Computed values

At the HSE06 hybrid DFT level, the O self-interstitial in monoclinic zirconia (charge -1, spin 1/2, about C1 symmetry, nucleus: Zr with 8 O at 2.08 to 2.33 Å, 2.11 Å from the atom with the most spin) (remark: this charge is never the stable one; the isotropic part is numerically unsure by about 3 MHz; the isotropic part lacks core polarization) shows a ⁹¹Zr principal hyperfine coupling constant of smallest magnitude of 14.8 MHz, an intermediate-magnitude principal value of the ⁹¹Zr hyperfine tensor of 15.4 MHz and a ⁹¹Zr hyperfine interaction tensor eigenvalue of greatest magnitude of 16.2 MHz.